Lu4Al2O9 (space group P21/c, no. 14); HSE06; calculated bandgap: 5.83 eV
Sc2ZrZn (space group P4/mmm, no. 123); r2SCAN; Sc–Zn nearest-neighbor distance: 2.90 Å; Sc–Zr nearest-neighbor distance: 3.22 Å
Li8N2Se (space group I41md, no. 109); r2SCAN; hole effective mass in the ab plane: 7.2 mₑ; effective hole mass along the crystallographic c axis: 4.6 mₑ
MgCu2In (space group P63/mmc, no. 194); r2SCAN; volume: 16.5 Å³ per atom
Ni4AuSe8 (space group F-43m, no. 216); r2SCAN; volume-normalized absorption cross section of a small nanosphere in water (400–700 nm): 22 μm²/μm³; volume-normalized absorption cross section of a small nanosphere in water (700–1350 nm): 6.1 μm²/μm³
SrCoGa5 (space group P4/mmm, no. 123); r2SCAN; width of the hyperbolic frequency range: 0.00 eV; mean imaginary part of the interband dielectric function from 800 to 2500 nm: 35
Ba2BiInSe5 (space group Cmc21, no. 36); r²SCAN+rVV10; band center ε_5s − E_VBM of occupied In states: -5.84 eV; number of electrons in occupied 5p states per In atom: 1.6; number of electrons in occupied 4p states per Se atom: 4.9; band center ε_4p − E_VBM of occupied Se states: -1.69 eV
NaLiFeCl5 (space group C2/c, no. 15); HSE06; magnitude of the largest Fe magnetic moment within atomic spheres: 3.94 μ_B; magnitude of the largest Cl magnetic moment within atomic spheres: 0.14 μ_B
YZr5 (space group Amm2, no. 38); r2SCAN; C44: 48.4 GPa; C55: 36.6 GPa; C66: 36.2 GPa
Hf4Zr4In3 (space group Immm, no. 71); r2SCAN; number of electrons in occupied 5p states per In atom: 2.4; EF-referenced center of mass of the occupied In 5p partial DOS: -2.45 eV
CaCo4B4 (space group P42/n, no. 86); r2SCAN; fractional change in magnetic moment per fractional change in volume: 6.88; K: 204 GPa
Bi4MnTe7 (space group C2/m, no. 12); r²SCAN+rVV10; largest spin magnetic moment in an atom-centered sphere: 4.40 μ_B